{"compound": "tantalum nitride (TaN)", "space_group": "P-6m2", "system": "freestanding (0001) thin film (t = 0.72 nm), ordered array of 6.7 hydrogen adatoms per nm² on the upper face of 5 atomic layers ending in tantalum on both sides", "method": "r²SCAN", "remark": "magnetic here, unlike the bulk, perhaps spuriously; not relaxed again in its lowest spin state", "adsorbate height h_H measured from the film's topmost atom [Å]": 1.00, "d_min(H_ads–Ta) [Å]": 1.98}